Within r²SCAN+rVV10, NbCl₅ on the hydroxylated (1̄11) facet of monoclinic-phase ZrO₂ bearing 4.5 bridging OH nm⁻² (0.75 intact molecules per nm²) (remark: a bond of the surface opens) is found to have a shortest adsorbate–surface Cl–Zr distance of 2.77 Å, a shortest adsorbate–surface Nb–O distance of 1.81 Å, a min. d(H···Cl), H-bond with surface O-H as the donor of 2.17 Å and a largest change in Nb-Cl bond length on adsorption of 0.252 Å.